| Compound | Space group | Case | Method | Remark | Result |
|---|---|---|---|---|---|
| tantalum hafnium silicide TaHf₇Si₈ | Pmmm | - | DFT-PBEsol | - | calculated VBM–CBM gap 0.00 eV |
| lead cadmium selenide Pb₃Cd₂Se₅ | C2/m | under biaxial strain of -2% in the (001) plane | DFT-PBEsol | - | atomic volume 25.2 Å3/atom |
| CaSrTi2O6 | Pmm2 | -1% biaxial strain in the (001) plane | rigid-ion Morse (force field) | doubtful | atomic volume 11.6 Å3/atom |
| NbTaAsP | Imm2 | - | DFT-PBE | - | maximum distance from Ta to its first-shell neighbors 2.629 Å |